BEEF-vdW run on CaRu₂Zn₂B (P4/mmm), gold on the ruthenium site, 1 in 8 finished: density of states N(E) averaged over approximately E_F ± 0.4 eV = 0.503 states/eV per atom
AM05 run on Sr2Pt4Si3 (C2), neutral Sr-on-Pt antisite (4-fold site), 36-atom cell (remark: doubtful: the cells may differ in a second way, such as a distortion that only some of them made, so their differences needn't come from the stated change) finished: density of states N(E) averaged over approximately E_F ± 0.4 eV = 0.458 states/eV per atom